Calculated properties

Hf1 N2 Ti1 (10-14) (space group R-3m) by the study of adsorption in BEEF-vdW (on RPBE's structures) → BEEF-vdW error estimate for E_ads(O) 0.44 eV
Ga4 Mn1 (110) (space group Im-3m) by the study of adsorption in BEEF-vdW (on RPBE's structures) → BEEF-vdW error estimate for E_ads(O) 0.16 eV